amorphous SiO$_2$ with 4.1 OH/nm², tetrakis(ethylmethylamido)hafnium adsorbed, 1.45 nm² supercell; optB88-vdW//r²SCAN+rVV10 (remark: not checked against measurements; one patch of a glass that a learned potential made; the slab has a lower form); adsorption energy for molecular (undissociated) adsorption, negative if favorable -1.68 eV